Simulation summary

Task: estimate the r2SCAN+D3(BJ) result for MgPbO$_{3}$ (R-3) (at 5 GPa) (remark: doubtful: it includes the strain energy of another functional's geometry).
Answer: enthalpy relative to the R3c structure 27.91 meV/atom

Q: What does PET-OMAD-S (machine-learned potential) give for BiAlO$_{3}$ (R3m) (at 2.5 GPa)?
A: The enthalpy relative to the R3c structure is 12.35 meV/atom.

Q: What does SevenNet-0 (machine-learned potential) give for BiScO$_{3}$ (Pm-3m) (at 5 GPa)?
A: The enthalpy relative to the R3c structure is 326.7 meV/atom.